Simulation summary

VN (P6₃mc) (at 8 GPa) was studied in DFT-PBE, where its lattice constant a equals 2.959 Å, its lattice constant c equals 5.458 Å, its density equals 5.212 g/cm³, its mean distance to the nearest neighbour equals 1.848 Å and its mean distance from the V site to its 4 nearest neighbours equals 1.904 Å. When VN (rocksalt, Fm-3m) at ambient pressure is measured, the density is 6.04 g/cm³ (X-ray density).

Sc₂In₂GaN₅ (R3m) (biaxially strained by +0.5% in the (0001) plane) was studied in DFT-PBEsol, where its lattice constant a equals 3.205 Å, its lattice constant c equals 38.63 Å, its density equals 6.660 g/cm³, its mean distance to the nearest neighbour equals 2.237 Å, its shortest distance from N to its first shell of neighbours equals 2.180 Å and its longest distance from N to its first shell of neighbours equals 2.323 Å.

Within DFT-PBEsol, LaLuO₃ (P2₁/m) (biaxially strained by -1.2% in the (100) plane) is found to have a lattice constant a of 5.876 Å, a lattice constant b of 3.684 Å, a lattice constant c of 6.487 Å, a density of 8.558 g/cm³, a mean distance to the nearest neighbour of 2.227 Å and a shortest distance from O to its first shell of neighbours of 2.165 Å.

Within DFT-PBE, YSc₆InN₈ (C2/m) (+0.8% [001] uniaxial strain) is found to have a lattice constant a of 10.29 Å, a lattice constant b of 4.601 Å, a lattice constant c of 9.233 Å, a density of 4.979 g/cm³, a mean distance to the nearest neighbour of 2.256 Å and a shortest distance from N to its first shell of neighbours of 2.213 Å.